| Formula | Symmetry | System | Functional | Result |
|---|---|---|---|---|
| FeNi₁₂Ag₃ | P4/mmm, no. 123 | - | PET-OMat-S (machine-learned potential) | formation energy 0.15 eV/atom |
| CdSn₃O₄ | I4mm, no. 107 | - | RPA@r²SCAN | formation energy -1.28 eV/atom |
| Ti₃Te | Pm3̄n, no. 223 | - | PET-MAD-S 1.6 (machine-learned potential) | lowest optical phonon at the zone centre (negative if imaginary) 100.0 cm⁻¹ |
| ScBi2AlGaN5 | Cm | on the lattice of ScIn2AlGaN5 | PBEsol | calculated band gap 0.00 eV |